Calculated properties

At the PBE level, Sc₂YN₃ in I4/mmm, no. 139 shows a B_0 of 177 GPa.

At the SevenNet-0 (machine-learned potential) level, InAlO₃ in R3c, no. 161 shows a B_0 of 161 GPa.

According to SevenNet-0 (machine-learned potential), Ba₃CdV₂O₉ in P3̄m1, no. 164 has a B_0 of 114 GPa.

According to SevenNet-0 (machine-learned potential), PtCoGeSi in Pmc2₁, no. 26 has a B_0 of 137 GPa.

At the EAM (force field) level, NiAg₉ in P6̄m2, no. 187 shows a B_0 of 108 GPa.

At the MACE-MPA-0 (machine-learned potential) level, In₂Al₃PAs₄ in Cm, no. 8 shows a B_0 of 70 GPa.

When GeO2 (rutile structure, P42/mnm) is measured, the bulk modulus is 257.6 GPa (298 K, adiabatic). At the LDA level, GeO₂ in R32, no. 155 shows a B_0 of 48 GPa.

In the lab, HfO2 (PbCl2 type, Pnma) shows a bulk modulus of 340 GPa. According to PET-MAD-S 1.6 (machine-learned potential), cubic HfO2 in Fm-3m has a B_0 of 269 GPa.

According to MACE-MPA-0 (machine-learned potential), half-Heusler LiZnN has a B_0 of 121 GPa.

At the r2SCAN level, SnGeO₄ in P4̄2₁m, no. 113 shows a B_0 of 226 GPa.

According to PBE, TiNiGe in F4̄3m, no. 216 (cell parameters taken from TiNiSn) has a B_0 of 69 GPa.

At the PBEsol level, Ta₂NbC₃ in P6̄2c, no. 190 (cell parameters taken from Ta₂NbN₃) shows a B_0 of 336 GPa.